DFT results

When natisite-type Li2TiGeO5 is calculated with r2SCAN, the heat of formation is -2.53 eV per atom.
We ran PBE on Ti2NbSn (P4_2/mmc) and found that its heat of formation is -0.24 eV per atom.